- pristine (0001) facet of Co, ordered monolayer of the phosphonic acid C11H25O4P (R-PO(OH)2 → RPO3H* + ½ H2, R = 11-hydroxyundecyl), molecules packed at 3.17 per nm², 1 to a cell: rev-vdW-DF2 (remark: this kind of calculation missed its lab check; such tilts were far too large) tilt of the tails from the surface normal 57 degrees
- a free-standing (111) film of 5 cation layers cut from polar orthorhombic (Pca21) Hf0.5Zr0.5O2, polar axis c, Hf and Zr in alternate planes, with 1 × (O²⁻ added on the positive face and O²⁻ taken off on the negative face) per 45 Å² cell: LDA on r2SCAN+rVV10 geometries (remark: not checked against measurements; it may have no barrier to the lower form; only metastable) vacuum level at the polarization's positive face minus that at its negative face 2.67 eV
- an isolated pair of neutral Ar and Os atoms, lowest electronic state found, head-on collision, by centre-of-mass energy: scalar-relativistic MP2 (remark: not checked against measurements) distance of closest approach (at 300 eV) 0.839 Å, distance of closest approach (at 1000 eV) 0.605 Å
- dissociation of BH2(CF3)⁻ into BH(CF3) and H⁻ in the gas phase: ωB97M-V//ωB97X-D3(BJ) (remark: not checked against measurements) dissociation energy at 0 K 4.79 eV
- Cl on O's site in amorphous InGaZnO4 of low density (5.24 g/cm³), at an O site originally bonded to Ga at 1.82 Å, Ga at 1.89 Å, Zn at 2.03 Å, Fermi level at the conduction band minimum, against ½Cl2 and ½O2: DD-PBE0 (remark: a learned potential made the glass; not checked against measurements; one site in one model) formation energy (charge +1) 1.76 eV, formation energy (charge -1) 1.37 eV
- H-covered Si(110) surface, apart from the reacting sites, reaction SiHCl3(g) → SiHCl2* + Cl* (dissociative adsorption; SiHCl2 goes to the Ge atom and Cl to the Si atom) at two bonded surface atoms (bare Si and bare Ge), 1.25 nm² slab cell: HSE06-D3(BJ)//r2SCAN+rVV10 with a ωB97M-V cluster correction (remark: r2SCAN+rVV10 missed its lab check on barriers) activation barrier (from the adsorbed state) 0.33 eV, transition-state energy (relative to the separated reactants) -0.16 eV, reverse barrier 2.11 eV, overall barrier (largest rise from any state to a later one) 0.33 eV
- monoclinic HfO2 (space group P21/c), F_O-H_i associate, at the O site with 3 Hf neighbors (average distance 2.08 Å), spin moment 1 μB in the +1 charge state and 0 μB in the 0 charge state, with the 0 charge state in a metastable structure: HSE06 (remark: one charge is never the lowest (negative U); a lower electronic state was found; the host also self-traps holes; such energies were too low in their lab check) vertical emission energy if radiative (hole capture at charge 0) 4.65 eV
- a-TiO2 slab with 4.1 surface OH per nm², reaction O-[C3H9Si]* + HfCl4 → O-HfCl3* + [C3H9Si]Cl at a full inhibitor layer of (dimethylamino)trimethylsilane (bound by SiMe3(NMe2) + H* → SiC3H9* + C2H7N; 3.4 per nm²), lateral cell area: 1.46 nm²: optB88-vdW//r2SCAN+rVV10 (remark: not checked against measurements; one patch of a glass that a learned potential made; the top may be a constrained point on the way into the layer) transition-state energy (relative to the separated reactants) -0.12 eV